First-principles data

We ran r2SCAN+rVV10 on a full inhibitor layer of 1-octanethiol (bound by OctSH + OH* → C8H17S* + H2O) on amorphous HfO₂ surface bearing 6.7 OH groups per nm² (1.19 nm² cell, 4.2 molecules per nm²) (remark: one patch of a glass that a learned potential made; the full layer is unfavourable at 200 °C and 100 Pa) and found that its highest occupied level of the slab relative to vacuum is -5.08 eV and its lowest unoccupied eigenvalue of the slab, aligned to the vacuum level is -2.18 eV.
When tricarbonyl(trimethylenemethane)ruthenium adsorbed on a full inhibitor layer of diethyl sulfide (bound by Et2S → C2H5S* + C2H5*; 2.2 per nm²), less one molecule per cell, on TiN(100) (clean surface) (1.78 nm² cell) is calculated with rev-vdW-DF2//r2SCAN+rVV10 (remark: not checked against measurements), the non-dissociative adsorption energy (negative if bound) is -0.90 eV.
We ran transition-state theory on r2SCAN+rVV10 on the reaction [C8H20NSi]* + Ru(EtCp)2 → EtCp* + [C8H20NSi]Ru(EtCp)* (Ru(EtCp)2 = bis(ethylcyclopentadienyl)ruthenium) at a full inhibitor layer of butyl(dimethylamino)dimethylsilane (bound by SiMe2(nBu)(NMe2) → SiC8H20N* + ½ H2; 1.3 per nm²) on bare Cu(111) slab (1.48 nm² cell, gas at 10 Pa) (remark: not checked against measurements; an unconfirmed saddle; the product can fall back, so it assumes a further step that takes 1 s; with estimated vibrations) and found that its log10 of the net rate per site in s⁻¹ at 150 °C, for this reaction in the absence of competing ones is -32.3, its log10 of the net rate per site in s⁻¹ at 250 °C, for this reaction in the absence of competing ones is -28.6 and its log10 of the net rate per site in s⁻¹ at 350 °C, for this reaction in the absence of competing ones is -26.0.
We ran optB88-vdW//r2SCAN+rVV10 on the reaction [C8H17O3P]H* + HfCl4 → [C8H17O3P]HfCl3* + HCl at a full inhibitor layer of octylphosphonic acid (bound by OctPO3H2 → PC8H18O3* + ½ H2; 5.4 per nm²), less one molecule per cell, on bare W(110) (1.48 nm² cell) (remark: not checked against measurements; the reference layer relaxed to a lower form; the top may be a constrained point on the way into the layer) and found that its energy of the transition state with respect to the separated reactants is 2.77 eV.
We ran transition-state theory on optB88-vdW//r2SCAN+rVV10 on the reaction C4H12NOSi* + H2 → C4H13NOSi + H* at a full inhibitor layer of bis(dimethylamino)dimethylsilane (bound by SiMe2(NMe2)2 + H* → SiC4H12N* + C2H7N; 2.8 per nm²) on native cobalt oxide, modelled as wurtzite CoO(0001) with 5.7 bridging OH/nm² (1.40 nm² cell, gas at 10 Pa) (remark: r2SCAN+rVV10 missed its lab check on layers' densities and losses; this method nearly closes the oxide's gap) and found that its Arrhenius activation energy at 250 °C, relative to the adsorbed state is 0.66 eV, its log10 of the rate constant from the adsorbed state in s⁻¹ at 250 °C is 3.0, its log10 of the backward rate constant (s⁻¹) at 250 °C is 12.5, its Ea for desorption of the gaseous product (Arrhenius, 250 °C) is 0.80 eV, its log10(k_des/s⁻¹) of the gaseous product at 250 °C is 12.3 and its log10 of the reactive sticking coefficient at 250 °C is -9.1.
We ran transition-state theory on rev-vdW-DF2//r2SCAN+rVV10 on MoF6 adsorbed on a full inhibitor layer of (dimethylamino)trimethylsilane (bound by SiMe3(NMe2) → SiC5H14N* + ½ H2; 2.0 per nm²) on bare Mo(110) slab (1.54 nm² cell) (remark: not checked against measurements; with estimated vibrations) and found that its Arrhenius activation energy Ea,des for desorption of the intact molecule, T = 400 °C is 1.89 eV, its log10 of the molecular desorption rate constant in s⁻¹ at 250 °C is -2.1, its log10 of the molecular desorption rate constant in s⁻¹ at 400 °C is 2.0 and its log10 of the molecular desorption rate constant in s⁻¹ at 550 °C is 4.6.
When HfCl4 adsorbed on a full inhibitor layer of butylsilane (bound by SiH3(nBu) → SiC4H10* + H2; 6.3 per nm²) on bare Ru(0001) (1.57 nm² cell) is calculated with r2SCAN+rVV10 (remark: the reference layer relaxed to a lower form), the shortest distance from the molecule's Hf to an inhibitor's H is 3.04 Å, the precursor Hf height above the top non-hydrogen atom of the undisturbed layer is 3.5 Å and the total Bader charge of the adsorbed molecule is 0.00 e.
When the reaction C8H11O2Si* + H2O → C8H12O3Si + H* at a full inhibitor layer of trimethoxy(phenyl)silane (bound by SiPh(OMe)3 + H* → SiC8H11O2* + CH4O; 2.1 per nm²) on amorphous SiO₂ surface bearing 4.1 OH groups per nm² (1.45 nm² cell, gas at 10 Pa) is calculated with transition-state theory on r2SCAN+rVV10 (remark: this method missed its lab check on layers' densities and losses; a higher saddle may lie on the way; one patch of a glass that a learned potential made; the slab has a lower form), the Arrhenius activation energy at 250 °C, relative to the adsorbed state is 1.57 eV, the log10 of the frequency factor for reaction of the adsorbed molecule in s⁻¹ at 250 °C is 12.0, the log10 of the rate constant from the adsorbed state in s⁻¹ at 250 °C is -3.1, the log10 of the backward rate constant (s⁻¹) at 250 °C is 2.0 and the log10 of the reactive sticking coefficient at 250 °C is -13.4.